bare TiN(100), reaction Ru(EtCp)(dmpd) → Ru(EtCp)* + dmpd* (Ru(EtCp)(dmpd) = (2,4-dimethylpentadienyl)(ethylcyclopentadienyl)ruthenium) at a full inhibitor layer of butanethiol (bound by BuSH → C4H9S* + ½ H2; 5.6 per nm²), less one molecule per cell,, 1.78 nm² cell, gas at 10 Pa | transition-state theory on r2SCAN+rVV10 (remark: not checked against measurements; from a constrained structure, not a true saddle; its electronic state is in doubt; the final products' energy is unknown; the inhibitors move aside, over an unknown barrier; the reference layer relaxed to a lower form; with estimated vibrations) | base-10 logarithm of the per-site net rate in s⁻¹ at 150 °C, assuming no competing reactions: -96.7 | base-10 logarithm of the per-site net rate in s⁻¹ at 250 °C, assuming no competing reactions: -78.5 | base-10 logarithm of the per-site net rate in s⁻¹ at 350 °C, assuming no competing reactions: -66.2